Task: estimate the GFN1-xTB (tight binding) result for CGe2Si4Sn [Cm].
Answer: ΔE_mix vs. P3m1 Si4Ge3Sn and P3m1 Si4C3Sn 86.47 meV atom⁻¹